Simulation summary

crystal; space group; system; method; result
AgAu5Ga; P4/mmm; (001) surface; DFT (r2SCAN); work function φ 4.7 eV
CuCdAlS3; Cm; Na on Al's site; the study of a defect (r²SCAN, along one configuration coordinate); defect emission linewidth (FWHM) at room temperature 0.17 eV